{"formula": "CuO", "sg": "P4₂/mmc", "expt.": "CuO (C2/c): cohesive energy 741 kJ/mol (heats of formation); CuO (tenorite, C2/c): density 6.509 g/cm³ (299 K, X-ray density)", "xc": "r2SCAN meta-GGA", "density [g/cm³]": 6.14, "energy above competing phases [meV/atom]": 9, "cohesive energy [eV/atom]": 4.13}
{"formula": "TiMo5", "sg": "C2/m", "xc": "r2SCAN meta-GGA", "density [g/cm³]": 9.36, "energy above competing phases [meV/atom]": 2, "cohesive energy [eV/atom]": 5.57, "states at Fermi level [per eV per atom]": 0.53}